Computed values

* InHoTe2 (R-3m, #166): r2SCAN+rVV10 shear elastic modulus 23 GPa, E 56 GPa
* Al5Ca3Sr4 (P63/mmc, #194): r2SCAN+rVV10 shear elastic modulus 17 GPa, E 42 GPa
* Fe7RhSe16 (R-3): r2SCAN shear elastic modulus 106 GPa, E 249 GPa
* Mg5Ni9P7 (P-6): r2SCAN shear elastic modulus 62 GPa, E 163 GPa